Computed values

RPBE gives the (010) surface plane of CrB-type scandium monosilicide (remark: on (010), next to Sc) a dissociative chemisorption energy of H₂ with fragments on neighbouring sites at the RPBE level of 0.03 eV.